First-principles data

a-SiO2 with F coverage of 4.1 nm⁻², surface O atom (bonded to Si, and to Hf of the adsorbate; 0.1 Å below the adsorbate-free surface's top heavy atom) beside reacted Hf(OMe)4 (split into C3H9HfO3 (on O) and CH3O (on Si)), adsorbed at a surface density of 0.69 × 10¹⁴ per cm²
functional: r2SCAN+rVV10
remark: one small patch, and a learned potential made the glass; the surface is metastable, as it has a lower form; other products may be lower
O–Si bond length: 1.58 Å
interatomic distance of the O-Hf bond (substrate to adsorbate): 2.00 Å